diffusion Monte Carlo on cohesion (with LDA's fixed nodes, against r²SCAN+rVV10) run on SbB3O6 (C2) finished: correction by diffusion Monte Carlo to the cohesive energy = -0.12 eV per atom